Simulation summary

Zr2SnPtSe4Te4 in Cm by SevenNet-l3i5 (machine-learned potential) (remark: doubtful: it includes the strain energy of another functional's geometry) → formation energy per atom -0.67 eV/atom
SSeTe2Ti2 in Pm by HSE06 (remark: doubtful: it includes the strain energy of another functional's geometry) → formation energy per atom -1.11 eV/atom
AgCs5O2Te in P4/mmm by MACE-MPA-0 (machine-learned potential) → formation energy per atom -1.03 eV/atom
Co4HfNbSi4 in Cmmm by MACE-MPA-0 (machine-learned potential) → formation energy per atom -0.66 eV/atom
Au2CdSnTe4 in I-42m by PET-OMat-S (machine-learned potential) → formation energy per atom -0.19 eV/atom
Y3Sc2InN6 in P3m1 by PET-OMat-S (machine-learned potential) → formation energy per atom -1.47 eV/atom
Pb2SSe2Sn in Imm2 by PBEsol → formation energy per atom -0.51 eV/atom
copper(I) perrhenate (CuReO4) in I-4 by AM05 (remark: doubtful: it includes the strain energy of another functional's geometry) → formation energy per atom -1.27 eV/atom
S2Sb3ScSe2Te2 in Cm by PET-OMat-S+D3(BJ) (machine-learned potential) → formation energy per atom -0.63 eV/atom
barium zinc oxysulfide (BaZnOS) in P3m1 by HSE06 → formation energy per atom -1.88 eV/atom
ordered GaTe0.5S0.5 in R3m by mBEEF (remark: doubtful: it includes the strain energy of another functional's geometry) → formation energy per atom -0.48 eV/atom
hafnium monosilicide (HfSi) in Fm-3m by PBEsol → formation energy per atom -0.60 eV/atom; vs experiment: HfSi (Pnma): formation enthalpy -34 kcal/mol (298 K, listed as formation energy)
AuNNi2Zn in P4/mmm by r²SCAN+rVV10 → formation energy per atom -0.06 eV/atom
FeW3 in R-3m by revTPSS (remark: doubtful: it includes the strain energy of another functional's geometry) → formation energy per atom 0.18 eV/atom
W2SiC in Imm2 by LDA (remark: doubtful: it includes the strain energy of another functional's geometry) → formation energy per atom 0.22 eV/atom
monoclinic gallium(III) sulfide in Cc by LDA → formation energy per atom -0.76 eV/atom; vs experiment: formation enthalpy -516.3 kJ/mol (298 K)
MgSn2 in R32 by r2SCAN → formation energy per atom 0.08 eV/atom
Re5V3 in P4/mmm by OFR2 → formation energy per atom -0.26 eV/atom
KLi3S4Ti in P-43m by HSE06 → formation energy per atom -1.48 eV/atom
AuBa2Cu in R3m by LDA → formation energy per atom -0.35 eV/atom
AsIPb2 in R-3m by r²SCAN+rVV10+SOC → formation energy per atom -0.40 eV/atom
AuCuNNi2 in P4/mmm by PET-OMat-S (machine-learned potential) → formation energy per atom -0.01 eV/atom
CaIrTa in P4/nmm by rev-vdW-DF2 (remark: doubtful: it includes the strain energy of another functional's geometry) → formation energy per atom -0.40 eV/atom
Al2GaInP4 in Amm2 by PBEsol+D3(BJ) (remark: doubtful: it includes the strain energy of another functional's geometry) → formation energy per atom -0.36 eV/atom